Simulation summary

r2SCAN meta-GGA run on amorphous oxide with a metal composition of In:Ga:Zn = 4:2:3, O atom (bonded to 3 In and 1 Zn; 3.75 Å from the defect) at interstitial H (charge -1; as H on metal; nearest metals In at 1.7 Å, In at 2.1 Å, Zn at 2.9 Å, Ga at 3.0 Å and In at 3.1 Å) (remark: such values missed their lab check; a learned potential made the glass; usually not the lowest form at this charge) finished: quadrupole coupling C_Q of ¹⁷O = -3.33 MHz, field-gradient asymmetry η = 0.86
r2SCAN meta-GGA run on low-density a-InGaZnO4 (ρ = 5.24 g/cm³), O atom (bonded to 1 In and 2 Ga; 2.57 Å from the defect) at an O vacancy holding two H (charge 0; as two H on metals; the missing O was bonded to 2 Ga and 1 Zn; nearest metals Ga at 1.7 Å, Ga at 1.9 Å, Zn at 3.4 Å, In at 3.9 Å and Ga at 4.1 Å) (remark: such values missed their lab check; a learned potential made the glass) finished: quadrupole coupling C_Q of ¹⁷O = 6.12 MHz, field-gradient asymmetry η = 0.47
HSE06 on r²SCAN geometries run on amorphous oxide with a metal composition of In:Ga:Zn = 1:3:2, O atom (bonded to 2 Ga and 1 Zn at 1.88 to 1.98 Å), non-defective cell, melt-quench realization 2 (remark: such values missed their lab check; a learned potential made the glass) finished: quadrupole coupling C_Q of ¹⁷O = 4.67 MHz
LAK on r²SCAN geometries run on non-crystalline In-Ga oxide of metal composition In:Ga = 1:5, O atom (bonded to 2 In and 1 Ga at 1.91 to 2.09 Å), non-defective cell, melt-quench realization 2 (remark: such values missed their lab check; a learned potential made the glass) finished: quadrupole coupling C_Q of ¹⁷O = 5.03 MHz
r²SCAN with semicore states run on non-crystalline In-Ga oxide of metal composition In:Ga = 1:1, O atom (bonded to 3 In and 1 Ga at 1.90 to 2.39 Å), non-defective cell, melt-quench realization 4 (remark: such values missed their lab check; a learned potential made the glass) finished: quadrupole coupling C_Q of ¹⁷O = 3.65 MHz
HSE06 on r²SCAN geometries run on non-crystalline In-Ga oxide of metal composition In:Ga = 1:2, O atom (bonded to 2 In and 2 Ga; 3.89 Å from the defect) at interstitial H (charge -1; as H on metal; nearest metals In at 1.8 Å, Ga at 1.9 Å, Ga at 3.2 Å, In at 3.3 Å and Ga at 3.7 Å) (remark: such values missed their lab check; a learned potential made the glass; usually not the lowest form at this charge) finished: quadrupole coupling C_Q of ¹⁷O = -2.80 MHz
r2SCAN meta-GGA run on amorphous oxide with a metal composition of In:Ga:Zn = 3:1:2, O atom (bonded to 2 In and 2 Zn; 3.62 Å from the defect) at an O vacancy (charge 0; the missing O was bonded to 2 In, 1 Ga and 1 Zn; nearest metals In at 1.5 Å, In at 1.7 Å, Ga at 2.3 Å, Zn at 2.9 Å and Ga at 3.4 Å) (remark: such values missed their lab check; a learned potential made the glass; includes a lasting rearrangement of the glass) finished: quadrupole coupling C_Q of ¹⁷O = 2.64 MHz, field-gradient asymmetry η = 0.60
HSE06 on r²SCAN geometries run on amorphous oxide with a metal composition of In:Ga:Zn = 4:1:1, O atom (bonded to 4 In; 2.07 Å from the defect) at interstitial H (charge -1; as a hydroxyl; nearest metals In at 2.4 Å, In at 2.5 Å, In at 2.8 Å, In at 2.9 Å and In at 2.9 Å) (remark: such values missed their lab check; a learned potential made the glass; it may ionize in a larger cell; metals trap two of the electrons, and in HSE06 such forms are almost never as stable as charge +1; includes a lasting rearrangement of the glass) finished: quadrupole coupling C_Q of ¹⁷O = 2.89 MHz
LAK on r²SCAN geometries run on amorphous oxide with a metal composition of In:Ga:Zn = 2:1:2, O atom (bonded to 3 In and 1 Zn; 2.68 Å from the defect) at an O vacancy holding two H (charge 0; as two H on metals; the missing O was bonded to 3 In and 1 Ga; nearest metals Ga at 1.9 Å, In at 2.3 Å, In at 2.6 Å, In at 2.6 Å and Ga at 3.3 Å) (remark: such values missed their lab check; a learned potential made the glass) finished: quadrupole coupling C_Q of ¹⁷O = -1.69 MHz
LAK on r²SCAN geometries run on non-crystalline In-Zn oxide of metal composition In:Zn = 1:2, O atom (bonded to 3 In; to 3 In and 1 Zn without the defect; 2.07 Å from the defect) at an O vacancy (charge +2; the missing O was bonded to 4 In; nearest metals In at 2.4 Å, In at 2.4 Å, In at 2.5 Å, In at 2.7 Å and Zn at 3.0 Å) (remark: such values missed their lab check; a learned potential made the glass; the structure isn't a minimum in HSE06) finished: quadrupole coupling C_Q of ¹⁷O = 3.53 MHz
LAK on r²SCAN geometries run on non-crystalline In-Ga oxide of metal composition In:Ga = 3:1, O atom (bonded to 3 In and 1 Ga; 3.22 Å from the defect) at an O vacancy (charge 0; the missing O was bonded to 3 In and 1 Ga; nearest metals Ga at 1.6 Å, In at 1.9 Å, In at 2.4 Å, In at 2.5 Å and In at 3.7 Å) (remark: such values missed their lab check; a learned potential made the glass) finished: quadrupole coupling C_Q of ¹⁷O = -2.28 MHz
HSE06 on r²SCAN geometries run on amorphous In2O3, O atom (bonded to 4 In; 3.48 Å from the defect) at interstitial H (charge -1; as a hydroxyl; nearest metals In at 2.9 Å, In at 2.9 Å, In at 2.9 Å, In at 3.0 Å and In at 3.0 Å) (remark: such values missed their lab check; a learned potential made the glass; it may ionize in a larger cell; metals trap two of the electrons, and in HSE06 such forms are almost never as stable as charge +1; includes a lasting rearrangement of the glass) finished: quadrupole coupling C_Q of ¹⁷O = -2.05 MHz